Computed values

With r²SCAN+U, we obtain for BiNiAtO6 (P-31c) a number of electrons in occupied 6p states per At atom of 1.6, a barycentre of the filled part of the At 6p band referenced to the valence band edge E_v of -6.38 eV, a number of electrons in occupied 2p states per O atom of 4.9 and a barycentre of the filled part of the O 2p band referenced to the valence band edge E_v of -3.14 eV.
With DFT-r2SCAN, we obtain for Sr5In5Sn intermetallic (P-6m2) a R at λ = 450 nm of 54 %, a R at λ = 550 nm of 59 %, a R at λ = 633 nm of 57 % and a R at λ = 650 nm of 57 %.